Computed values

1. monoclinic Y3Au7Al4 in C2/m: r2SCAN width of hyperbolic range 0.00 eV, mean interband ε2 from 800 to 2500 nm 45